Simulation summary

At the PBE level, Fe2Mo (space group P63/mmc) (-1% uniaxial strain along [11-20]) (remark: doubtful) shows a calculated energy gap of 0.00 eV.